Simulation summary

[r2SCAN] lanthanum- and germanium-doped Pca2_1 Hf0.5Zr0.5O2 with the two dopants on 6.25% and 3.12% of the cation sites respectively and 1.56% of the O sites vacant for charge compensation, stress-free, one quasi-random Zr15Hf14La2GeO63 cell, uniform polarization reversal with oxygen crossing the cation planes, through Pbcm (remark: the same calculation in r2SCAN+rVV10 missed its lab check; real films switch at far lower fields): intrinsic coercive field from the path's steepest slope (forward) = 13.0 MV/cm, intrinsic coercive field from the path's steepest slope (backward) = 16.9 MV/cm
[PBEsol] wurtzite Al0.67Sc0.33N with substitutional Be on 6.25% of cations, charge-compensated by N vacancies on 2.08% of the N sublattice, stress-free, one quasi-random Al29Sc16Be3N47 cell, uniform polarization reversal through the layered hexagonal structure (remark: the same calculation in r2SCAN+rVV10 missed its lab check; real films switch at far lower fields): intrinsic coercive field from the path's steepest slope (forward) = 9.9 MV/cm, intrinsic coercive field from the path's steepest slope (backward) = 7.3 MV/cm
[PBEsol] polar Pca2₁ phase of ZrO2 with 3.12 cat.% Ca and compensating vacancies on 1.56% of O sites, (001) film at +2% biaxial strain, one quasi-random Zr31CaO63 cell, uniform polarization reversal with the polar and spacer layers swapping roles (remark: the same calculation in r2SCAN+rVV10 missed its lab check; real films switch at far lower fields): intrinsic coercive field from the path's steepest slope (forward) = 23.3 MV/cm, intrinsic coercive field from the path's steepest slope (backward) = 15.5 MV/cm
[LDA] aluminum- and gallium-doped Pca2_1 ZrO2 with the two dopants on 6.25% and 6.25% of the cation sites respectively and 3.12% of the O sites vacant for charge compensation, stress-free, one quasi-random Zr28Al2Ga2O62 cell, uniform polarization reversal with oxygen crossing the cation planes, through Pbcm (remark: the same calculation in r2SCAN+rVV10 missed its lab check; the polar phase is strongly distorted; includes an atom's hop to another site; real films switch at far lower fields): intrinsic coercive field from the path's steepest slope (forward) = 19.9 MV/cm, intrinsic coercive field from the path's steepest slope (backward) = 12.3 MV/cm
[PBEsol] polar orthorhombic (Pca21) ZrO2 with La on 6.25% of the cation sites, Ge on 3.12% of the cation sites and compensating vacancies on 1.56% of the O sites, stress-free, one quasi-random Zr29La2GeO63 cell, uniform polarization reversal through the tetragonal structure (remark: the same calculation in r2SCAN+rVV10 missed its lab check; probably an upper bound; real films switch at far lower fields): intrinsic coercive field from the path's steepest slope (forward) = 8.0 MV/cm, intrinsic coercive field from the path's steepest slope (backward) = 6.4 MV/cm
[r2SCAN] polar Pca2₁ Hf0.5Zr0.5O2 with cation-site fractions of 12.5% Sc and 12.5% Nb, stress-free, one quasi-random Hf12Zr12Sc4Nb4O64 cell, uniform polarization reversal with the polar and spacer layers swapping roles (remark: the same calculation in r2SCAN+rVV10 missed its lab check; another path to the same state is lower; real films switch at far lower fields): intrinsic coercive field from the path's steepest slope (forward) = 15.2 MV/cm, intrinsic coercive field from the path's steepest slope (backward) = 12.1 MV/cm
[r2SCAN] Ti-substituted Pca2₁ HfO2, 6.25% of cation sites, (001) film at -2% biaxial strain, one quasi-random Hf30Ti2O64 cell, uniform polarization reversal with oxygen crossing the cation planes, through Pbcm (remark: the same calculation in r2SCAN+rVV10 missed its lab check; real films switch at far lower fields): intrinsic coercive field from the path's steepest slope (forward) = 19.8 MV/cm, intrinsic coercive field from the path's steepest slope (backward) = 19.8 MV/cm
[LDA] Pca2₁ HfO2, (111) film at -1% biaxial strain, uniform polarization reversal with oxygen crossing the cation planes, through Pbcm (remark: the same calculation in r2SCAN+rVV10 missed its lab check; real films switch at far lower fields): intrinsic coercive field from the path's steepest slope (forward) = 18.0 MV/cm, intrinsic coercive field from the path's steepest slope (backward) = 18.0 MV/cm
[LDA] Ce-substituted Pca2₁ HfO2, 6.25% of cation sites, (111) film at +2% biaxial strain, one quasi-random Hf30Ce2O64 cell, uniform polarization reversal through the tetragonal structure (remark: the same calculation in r2SCAN+rVV10 missed its lab check; real films switch at far lower fields): intrinsic coercive field from the path's steepest slope (forward) = 12.5 MV/cm, intrinsic coercive field from the path's steepest slope (backward) = 12.2 MV/cm
[LDA] wurtzite Al0.67Sc0.33N doped with 16.7% Ga on the cation sites, (0001) film at 0% biaxial strain, one quasi-random Al24Sc16Ga8N48 cell, uniform polarization reversal through the layered hexagonal structure (remark: the same calculation in r2SCAN+rVV10 missed its lab check; real films switch at far lower fields): intrinsic coercive field from the path's steepest slope (forward) = 21.1 MV/cm, intrinsic coercive field from the path's steepest slope (backward) = 21.1 MV/cm
[r2SCAN] wurtzite AlN doped with 41.7% Sc on the cation sites, (0001) film at -2% biaxial strain, one quasi-random Al28Sc20N48 cell, uniform polarization reversal through the layered hexagonal structure (remark: the same calculation in r2SCAN+rVV10 missed its lab check; real films switch at far lower fields): intrinsic coercive field from the path's steepest slope (forward) = 27.7 MV/cm, intrinsic coercive field from the path's steepest slope (backward) = 27.9 MV/cm
[PBEsol] polar Pca2₁ phase of HfO2 with 3.12 cat.% Mg and compensating vacancies on 1.56% of O sites, (111) film at +1% biaxial strain, one quasi-random Hf31MgO63 cell, uniform polarization reversal with the polar and spacer layers swapping roles (remark: the same calculation in r2SCAN+rVV10 missed its lab check; another path to the same state is lower; real films switch at far lower fields): intrinsic coercive field from the path's steepest slope (forward) = 14.9 MV/cm, intrinsic coercive field from the path's steepest slope (backward) = 12.4 MV/cm
[PBEsol] Pca21-phase ZrO2 with tin on 3.12% of its cation sites and charge-uncompensated vacancies on 1.56% of its O sites, stress-free, one quasi-random Zr31SnO63 cell, uniform polarization reversal through the tetragonal structure (remark: the same calculation in r2SCAN+rVV10 missed its lab check; real films switch at far lower fields): intrinsic coercive field from the path's steepest slope (forward) = 8.6 MV/cm, intrinsic coercive field from the path's steepest slope (backward) = 4.8 MV/cm
[LDA] polar Pca2₁ HfO2 with cation-site fractions of 6.25% Lu and 6.25% Nb, stress-free, one quasi-random Hf28Lu2Nb2O64 cell, uniform polarization reversal with oxygen crossing the cation planes, through Pbcm (remark: the same calculation in r2SCAN+rVV10 missed its lab check; real films switch at far lower fields): intrinsic coercive field from the path's steepest slope (forward) = 18.2 MV/cm, intrinsic coercive field from the path's steepest slope (backward) = 18.2 MV/cm
[r2SCAN] Ti-substituted Pca2₁ ZrO2, 6.25% of cation sites, stress-free, one quasi-random Zr30Ti2O64 cell, uniform polarization reversal with the polar and spacer layers swapping roles (remark: the same calculation in r2SCAN+rVV10 missed its lab check; another path to the same state is lower; real films switch at far lower fields): intrinsic coercive field from the path's steepest slope (forward) = 10.2 MV/cm, intrinsic coercive field from the path's steepest slope (backward) = 10.2 MV/cm
[r2SCAN] polar orthorhombic (Pca21) Hf0.5Zr0.5O2 with Ta on 3.12% of the cation sites and N on 1.56% of the anion sites, stress-free, one quasi-random Zr16Hf15TaO63N cell, uniform polarization reversal with the polar and spacer layers swapping roles (remark: the same calculation in r2SCAN+rVV10 missed its lab check; another path to the same state is lower; real films switch at far lower fields): intrinsic coercive field from the path's steepest slope (forward) = 12.4 MV/cm, intrinsic coercive field from the path's steepest slope (backward) = 12.0 MV/cm
[PBEsol] polar orthorhombic (Pca21) Hf0.5Zr0.5O2 with Mg on 3.12% of the cation sites and compensating vacancies on 1.56% of the O sites, (111) film at +1% biaxial strain, one quasi-random Zr16Hf15MgO63 cell, uniform polarization reversal with the polar and spacer layers swapping roles (remark: the same calculation in r2SCAN+rVV10 missed its lab check; another path to the same state is lower; real films switch at far lower fields): intrinsic coercive field from the path's steepest slope (forward) = 11.8 MV/cm, intrinsic coercive field from the path's steepest slope (backward) = 10.2 MV/cm
[r²SCAN+rVV10] polar orthorhombic (Pca21) ZrO2 with Ti on 12.5% of the cation sites, stress-free, one quasi-random Zr28Ti4O64 cell, uniform polarization reversal through the tetragonal structure (remark: this method missed its lab check; real films switch at far lower fields): intrinsic coercive field from the path's steepest slope (forward) = 9.3 MV/cm, intrinsic coercive field from the path's steepest slope (backward) = 10.5 MV/cm
[LDA] yttrium- and gallium-doped Pca2_1 Hf0.5Zr0.5O2 with the two dopants on 3.12% and 3.12% of the cation sites respectively and 1.56% of the O sites vacant for charge compensation, stress-free, one quasi-random Hf15Zr15YGaO63 cell, uniform polarization reversal with oxygen crossing the cation planes, through Pbcm (remark: the same calculation in r2SCAN+rVV10 missed its lab check; real films switch at far lower fields): intrinsic coercive field from the path's steepest slope (forward) = 16.3 MV/cm, intrinsic coercive field from the path's steepest slope (backward) = 15.9 MV/cm
[r²SCAN+rVV10] polar orthorhombic (Pca21) ZrO2 with Ge on 6.25% of the cation sites, (001) film at -3% biaxial strain, one quasi-random Zr30Ge2O64 cell, uniform polarization reversal with oxygen crossing the cation planes, through Pbcm (remark: this method missed its lab check; real films switch at far lower fields): intrinsic coercive field from the path's steepest slope (forward) = 10.8 MV/cm, intrinsic coercive field from the path's steepest slope (backward) = 10.8 MV/cm
[PBEsol] polar orthorhombic (Pca21) Hf0.5Zr0.5O2 with Te on 12.5% of the cation sites, stress-free, one quasi-random Hf14Zr14Te4O64 cell, uniform polarization reversal through the tetragonal structure (remark: the same calculation in r2SCAN+rVV10 missed its lab check; the tetragonal structure is distorted; real films switch at far lower fields): intrinsic coercive field from the path's steepest slope (forward) = 24.2 MV/cm, intrinsic coercive field from the path's steepest slope (backward) = 28.9 MV/cm
[LDA] HfO2:Al (Pca2₁, Al on 12.5% of cation sites, 3.12% of O sites vacant for charge balance), dopants filling adjacent (010) cation planes in turn, stress-free, Hf28Al4O62 cell, uniform polarization reversal through the tetragonal structure (remark: the same calculation in r2SCAN+rVV10 missed its lab check; the tetragonal structure is distorted; real films switch at far lower fields): intrinsic coercive field from the path's steepest slope (forward) = 28.3 MV/cm, intrinsic coercive field from the path's steepest slope (backward) = 14.3 MV/cm
[r²SCAN+rVV10] silicon-doped Pca2_1 HfO2 (6.25% of cation sites) with the dopants filling neighbouring cation planes perpendicular to the polar c axis successively, stress-free, Hf30Si2O64 cell, uniform polarization reversal with oxygen crossing the cation planes, through Pbcm (remark: this method missed its lab check; real films switch at far lower fields): intrinsic coercive field from the path's steepest slope (forward) = 27.3 MV/cm, intrinsic coercive field from the path's steepest slope (backward) = 26.9 MV/cm
[r2SCAN] polar orthorhombic (Pca21) HfO2 with Mg on 3.12% of the cation sites and compensating vacancies on 1.56% of the O sites, stress-free, one quasi-random Hf31MgO63 cell, uniform polarization reversal with oxygen crossing the cation planes, through Pbcm (remark: the same calculation in r2SCAN+rVV10 missed its lab check; real films switch at far lower fields): intrinsic coercive field from the path's steepest slope (forward) = 18.0 MV/cm, intrinsic coercive field from the path's steepest slope (backward) = 18.0 MV/cm